DFT results

CNTi₂ (C2/m, No. 12), [100] axis strained uniaxially by +3%; r2SCAN; largest C–ligand distance in the first coordination shell: 2.170 Å; average Poisson strain: -0.569 %